{"compound": "gaseous CuCp(py)⁻", "system": "doublet, anion of: (cyclopentadienyl)(pyridine)copper", "method": "ωB97X-D3(BJ)", "shortest Cu–C bond length (central atom to ligand) [Å]": 2.122, "maximum centre-to-ligand Cu–C distance [Å]": 2.879, "internuclear separation R(Cu–N) [Å]": 1.899, "Cp–Cu–N bond angle [°]": 156}
{"compound": "amorphous In-Ga-O with In:Ga = 3:1", "system": "O atom (bonded to 2 In and 1 Ga; to 3 In and 1 Ga without the defect; 1.90 Å from the defect) at an O vacancy (charge +2; the missing O was bonded to 2 In and 1 Ga; nearest metals In at 2.5 Å, In at 2.6 Å, Ga at 2.9 Å, Ga at 3.1 Å and In at 3.5 Å)", "method": "LAK on r²SCAN geometries", "remark": "such values missed their lab check; a learned potential made the glass", "¹⁷O quadrupole coupling constant (C_Q) [MHz]": 3.57}
{"compound": "Re on Hf's site in free-standing monolayer 1T-HfS2", "method": "dielectric-dependent range-separated hybrid r²SCAN", "remark": "the defect holds the carrier little better than the perfect sheet does; a charge is only barely stable; such values missed their lab check", "ε(2+/+) − Ev [eV]": 0.18, "Ec − ε(2+/+) [eV]": 2.87, "(+2/+1) transition level referenced to vacuum [eV]": -7.31}
{"compound": "amorphous HfO2 with 6.7 OH per nm²", "system": "reaction C3H9OSi* + H2O → C3H10OSi + OH* at a full inhibitor layer of hexamethyldisilazane (bound by SiMe3(NHSiMe3) + H* → SiC3H9* + SiC3H11N; 2.5 per nm²), 1.19 nm² cell", "method": "optB88-vdW//r²SCAN+rVV10", "remark": "r2SCAN+rVV10 missed its lab check on layers' densities and losses; one patch of a glass that a learned potential made", "Ea from the adsorbed state [eV]": 1.07, "energy of the transition state with respect to the separated reactants [eV]": 0.12, "final-state energy with products adsorbed, relative to reactants at infinite separation [eV]": -0.14, "ΔE_rxn (separated reactants → separated products) [eV]": 0.59, "desorption energy of the gaseous by-product [eV]": 0.74}
{"compound": "the gas-phase reaction Hf(CH3)2Cp2 + cyclo[OSiH2OSiH2] → Hf(OSiH2OSiH2(cyclo[CHCHCHCHCH]))(CH3)2Cp", "system": "second reactant: a molecular model of a siloxane ring of two Si; surface modeled: silica", "method": "ωB97M-V//ωB97X-D3(BJ)", "Eckart tunneling correction factor for the highest transition state at 100 °C": 1, "Eckart tunneling correction factor for the highest transition state at 200 °C": 1, "Eckart tunneling correction factor for the highest transition state at 300 °C": 1, "Eckart tunneling correction factor for the highest transition state at 400 °C": 1}
{"compound": "H/Si(100)-(2×1) at one H per dimer atom", "system": "reaction HfCp(OMe)3 → Hf(C5H5)(OMe)2* + OMe* (opening one of the surface's Si-Si bonds; HfCp(OMe)3 = (cyclopentadienyl)trimethoxohafnium), 1.18 nm² cell", "method": "r²SCAN+rVV10", "length of the new Hf-Si bond in the product [Å]": 2.70, "length of the new O-Si bond in the product [Å]": 1.68}
{"compound": "perovskite-type Rh3ScB", "system": "r2SCAN structure", "method": "r²SCAN", "ρ₀λ product (constant mean free path approximation) [×10⁻¹⁶ Ω m²]": 12.4}
{"compound": "beta-silicon nitride", "system": "nearest-neighbor V_Si–V_N pair, charge -1, on the N site with 3 Si at 1.73 Å and the N site with 3 Si at 1.73 to 1.74 Å", "method": "r²SCAN", "remark": "such values missed their lab check; the frozen core may make Si's shifts 10 to 20% too large", "defect-induced change in the 2p binding energy of one silicon atom 1.9 Å from the center of the defect (initial-state model, relative to the perfect crystal) [eV]": -0.26, "defect-induced change in the 2p binding energy of one silicon atom 2.3 Å from the center of the defect (initial-state model, relative to the perfect crystal) [eV]": -0.20, "defect-induced change in the 2p binding energy of one silicon atom 2.7 Å from the center of the defect (initial-state model, relative to the perfect crystal) [eV]": -0.29, "initial-state ΔEB(Si 2p), defective minus perfect crystal, for a single atom 3.4 Å from the defect centre (lower signed value of 2 site types there) [eV]": -1.51, "initial-state Si 2p core-level binding energy shift relative to the pristine crystal for an atom 3.4 Å from the defect center (higher value of 2 inequivalent site types at that distance) [eV]": -0.29, "defect-induced change in the 2p binding energy of one silicon atom 3.7 Å from the center of the defect (initial-state model, relative to the perfect crystal) [eV]": -1.43}
{"compound": "a-In–Ga–Zn–O with cation ratio In:Ga:Zn = 1:3:2", "system": "H atom (neighbours Ga at 1.64 Å (which has 3 O), Zn at 1.71 Å (3 O); nearest O at 2.72 and 2.73 Å) at an O vacancy holding two H (charge 0; as two H on metals; the missing O was bonded to 2 Ga and 1 Zn; nearest metals Ga at 1.7 Å, Zn at 2.0 Å, Ga at 2.0 Å, Ga at 3.1 Å and In at 3.4 Å)", "method": "r²SCAN", "remark": "such values missed their lab check, which had only other elements; a learned potential made the glass", "²H quadrupolar coupling constant (C_Q) [MHz]": 0.098, "EFG tensor asymmetry": 0.01}
{"compound": "gas-phase dissociative ionization e⁻ + Rh(acac)(C2H4)2 → Rh(acac)(C2H4)⁺ + C2H4 + 2 e⁻", "system": "acac: acetylacetonato", "method": "PBE0-D3(BJ)//ωB97X-D3(BJ)", "remark": "not checked against measurements", "thermochemical threshold Eth(0 K) [eV]": 8.71}
{"compound": "F-covered Cu(110) at a coverage of 11.2 F atoms/nm², starting from the clean surface", "system": "0.72 nm² cell", "method": "r²SCAN+rVV10", "remark": "a rebuilt layer, which a real surface needn't reach", "number of cleaved back bonds in the supercell": 11}
{"compound": "reaction Ni(acac)* + H* → Ni* + Hacac* on Ni/Si-terminated NiSi(111)", "system": "Hacac: acetylacetone (enol), acac: acetylacetonate", "method": "optB88-vdW//rev-vdW-DF2", "remark": "the same calculation in rev-vdW-DF2 missed its lab check; the barrier may be far too high, as the path may not begin at the reactant's lowest pose", "barrier height from the separately adsorbed reactants [eV]": 1.60}